DFT results

According to r2SCAN+rVV10, LiBaYTe3 [Cmcm] has an effective mass of electrons of 0.45 m_0. According to DFT (r2SCAN), ZrNbCo2 [P21/m] has a calculated energy band gap of 0.0 eV. At the r2SCAN+U shifted to the HSE06 gap level, CeSc(BO3)2 [R-3] shows a direct absorption onset at α = 1 μm⁻¹ of 6.27 eV, a calculated offset of the absorption onset above the band gap of 1.58 eV, a direct absorption onset at α = 10 μm⁻¹ of 7.45 eV, an absorption coefficient at 589 nm from direct transitions of 0.00 per μm and an ideal solar cell efficiency for a 0.5 μm thick absorber with direct absorption only of 0.0 %. According to DFT (r2SCAN), Ba2Rh4SnSb3 [P-4m2] has a ⟨q_Bader⟩(Ba) of 1.26 e, a ⟨q_Bader⟩(Rh) of -0.72 e, a ⟨q_Bader⟩(Sn) of 0.34 e and a ⟨q_Bader⟩(Sb) of 0.01 e.